First-principles data

Formula  Symmetry  Case  Functional  Surface formation energy [J/m^2]
monoclinic K₂TeCl₆  P2₁/c, #14  (010) face  r2SCAN+rVV10  0.2
orthorhombic SnTiSb  Fddd, #70  (010) face  r2SCAN  1.0